Computed values

r2SCAN gives a (01-15) slab of rhombohedral Ga2Zr5N3 in R-3m, no. 166 a specific surface energy of 1.65 J/m^2. r2SCAN predicts that a (130) slab of orthorhombic Mn5Ir in Cmmm, no. 65 has a specific surface energy of 2.02 J/m^2. r2SCAN gives the (001) surface of SrPd3P2 in C2/m a specific surface energy of 0.98 J/m^2. r2SCAN gives a (11-20) slab of rhombohedral CdGaSbS in R3m, no. 160 a specific surface energy of 0.44 J/m^2. r2SCAN gives a (110) slab of cubic Co3InC in Pm-3m, no. 221 a specific surface energy of 2.12 J/m^2. r2SCAN gives a (10-11) slab of AlB2-type magnesium diboride in P6/mmm, no. 191 a specific surface energy of 1.89 J/m^2. r2SCAN predicts that the (10-14) surface of Li6CuGa2 in R-3m has a specific surface energy of 0.72 J/m^2. r²SCAN+rVV10 gives a (101) slab of tetragonal AgCu2SbTe4 in I-42m, no. 121 a specific surface energy of 0.45 J/m^2. r2SCAN predicts that a (100) slab of monoclinic Li6Ti2O7 in C2/c, no. 15 has a specific surface energy of 0.89 J/m^2. r2SCAN predicts that a (211) slab of tetragonal Li2SrSiTe4 in I-42m, no. 121 has a specific surface energy of 0.36 J/m^2. r²SCAN+rVV10 gives a (10-1) slab of monoclinic calcium carbide-III a specific surface energy of 0.66 J/m^2. r²SCAN+rVV10 gives the (130) surface of Ba2MgP2 in Cmc21 a specific surface energy of 0.71 J/m^2. r2SCAN predicts that a (10-10) slab of hexagonal KBaP in P-62m, no. 189 has a specific surface energy of 0.42 J/m^2. r2SCAN gives a (100) slab of monoclinic Fe3CoGa in Cm, no. 8 a specific surface energy of 1.87 J/m^2. r2SCAN gives a (01-18) slab of rhombohedral BaHf(BO3)2 in R-3c, no. 167 a specific surface energy of 0.81 J/m^2. r2SCAN predicts that the (101) surface of KGa3 in I-4m2 (remark: may be polar) has a specific surface energy of 0.49 J/m^2. r²SCAN+rVV10 gives a (11-1) slab of monoclinic K2Pb2Se3 in C2/c, no. 15 a specific surface energy of 0.28 J/m^2. r2SCAN gives a (21-31) slab of hexagonal FeCo3Ni3 in P63/m, no. 176 a specific surface energy of 2.51 J/m^2. r2SCAN gives a (021) slab of monoclinic Cu2HgSnTe3Se in Cm, no. 8 a specific surface energy of 0.33 J/m^2. r2SCAN gives a (11-20) slab of rhombohedral HgAl2Sb2O7 in R32, no. 155 a specific surface energy of 0.42 J/m^2. r2SCAN gives a (010) slab of monoclinic ordered Sr0.5Ca0.5Al2O4 in P21, no. 4 a specific surface energy of 1.52 J/m^2. r2SCAN gives the (001) surface of Sr2BeO3 in C2/c a specific surface energy of 0.67 J/m^2. r2SCAN predicts that a (10-11) slab of wurtsalt ZnZrN2 has a specific surface energy of 1.40 J/m^2. r2SCAN gives the (101) surface of Cu2MgGeTe4 in I-42m a specific surface energy of 0.42 J/m^2. r2SCAN predicts that the (5-4-13) surface of V8Ga in R-3 has a specific surface energy of 2.56 J/m^2. r2SCAN predicts that a (111) slab of alpha-zinc diphosphide has a specific surface energy of 0.78 J/m^2. r2SCAN gives a (017) slab of orthorhombic Ba2CdTe3 in Pnma, no. 62 a specific surface energy of 0.41 J/m^2. r2SCAN predicts that a (112) slab of orthorhombic BiNb2O6F in Imma, no. 74 has a specific surface energy of 0.45 J/m^2. r2SCAN gives the (100) surface of Pd4InSi in Pnma a specific surface energy of 1.40 J/m^2. r2SCAN predicts that a (111) slab of cubic calcium hydride in Fm-3m, no. 225 has a specific surface energy of 0.40 J/m^2. r2SCAN predicts that a (311) slab of cubic Nb3Zn3N in Fd-3m, no. 227 has a specific surface energy of 2.28 J/m^2. r²SCAN+U predicts that the (110) surface of SrLaFeO4 in I4mm has a specific surface energy of 1.08 J/m^2.